| crystal | system | functional | remark | result |
|---|---|---|---|---|
| additional B atom in a-WSi2 | averaged over cells, excluding ZPE | r²SCAN | not checked against measurements; for H in metallic glasses such barriers are mostly above the measured ones; a learned potential made the glass | activation energy of permeation (per atom, from α-rhombohedral B) 1.85 eV |
| additional B atom in a-Ti37Al27C36 | in one cell, at the highest saddle of the easiest endless path, with nearby atoms Al 2.15, Ti 2.21, Al 2.28, Ti 2.29 Å away, without zero-point energy | RPBE on rescaled r²SCAN geometries | not checked against measurements; for H in metallic glasses such barriers are mostly above the measured ones; a learned potential made the glass | activation energy of permeation (per atom, from α-rhombohedral B) 1.19 eV; activation energy of diffusion 2.06 eV |
| additional He atom in a-Ti35Si22N43 | averaged over cells, excluding ZPE | r²SCAN | not checked against measurements; for H in metallic glasses such barriers are mostly above the measured ones; a learned potential made the glass | activation energy of permeation (per atom, from He gas) 2.77 eV |
| additional N atom in a-Ru37Ta37N26 | in one cell, at the highest saddle of the easiest endless path, with nearby atoms Ta 1.93, Ru 1.98, Ta 2.12 Å away, without zero-point energy | r²SCAN | not checked against measurements; exchange with the host's own atoms wasn't searched, and may be easier; for H in metallic glasses such barriers are mostly above the measured ones; a learned potential made the glass | activation energy of permeation (per atom, from N2 gas) 0.94 eV; activation energy of diffusion 2.25 eV |
| additional O atom in a-ZrB2 | single cell, highest saddle of the easiest percolating path, neighbours B 1.49, Zr 2.08, Zr 2.11, Zr 2.15 Å, no ZPE | PBEsol on rescaled r²SCAN geometries | not checked against measurements; for H in metallic glasses such barriers are mostly above the measured ones; a learned potential made the glass | activation energy of permeation (per atom, from triplet O2 gas) -1.20 eV |
| additional Cl atom in a-Ta75Si25 | averaged over cells, excluding ZPE | RPBE on rescaled r²SCAN geometries | not checked against measurements; for H in metallic glasses such barriers are mostly above the measured ones; a learned potential made the glass | activation energy of permeation (per atom, from Cl2 gas) 3.34 eV |
| an extra F atom in amorphous Ru80P20 | in one cell, at the highest saddle of the easiest endless path, with nearby atoms Ru 2.00, Ru 2.12, P 2.16 Å away, without zero-point energy | RPBE on rescaled r²SCAN geometries | not checked against measurements; for H in metallic glasses such barriers are mostly above the measured ones; a learned potential made the glass | activation energy of permeation (per atom, from F2 gas) 1.43 eV |